Within HSE06 on r²SCAN geometries, an In atom (neighbours O at 2.08, 2.09, 2.12, 2.14 and 2.19 Å; nearest metal Zn at 3.08 Å; 6.31 Å from the defect) at an O vacancy (charge +1; the missing O was bonded to 1 Ga and 2 Zn; nearest metals Ga at 1.8 Å, Zn at 1.9 Å, Zn at 2.2 Å, Zn at 3.2 Å and Zn at 3.5 Å) in amorphous InGaZnO4 of low density (5.53 g/cm³) (remark: a learned potential made the glass; this form is never the stable one in HSE06) is found to have a s-projected atomic spin population (PAW sphere) of 0.003 electrons, a spin-up minus spin-down p occupancy of the atom's PAW sphere of 0.003 electrons and a d-projected spin population within the atomic PAW sphere of 0.001 electrons.